{"formula": "Sn₂Ga₃RuSc₃", "sg": "P6̄2m", "xc": "r2SCAN", "remark": "metallic, and in good metals electrons carry most of the heat", "ratio of bulk to shear moduli (K/G)": 1.82, "longitudinal wave velocity [km s⁻¹]": 4.78, "vt [km s⁻¹]": 2.69, "Debye sound velocity vD [km s⁻¹]": 3.00, "Debye temperature TD [K]": 331, "minimum lattice thermal conductivity [W/mK]": 0.78}
{"formula": "MnCO₃", "sg": "Pnma", "xc": "r2SCAN+U", "principal EFG component Vzz at the Mn site [×10²¹ V/m²]": 2.18, "(Vxx − Vyy)/Vzz at the Mn site": 0.37, "magnitude of CQ(Mn) [MHz]": 17.4, "highest-frequency Mn NQR line [MHz]": 5.08, "principal EFG component Vzz at the C site [×10²¹ V/m²]": 3.07, "(Vxx − Vyy)/Vzz at the C site": 0.04}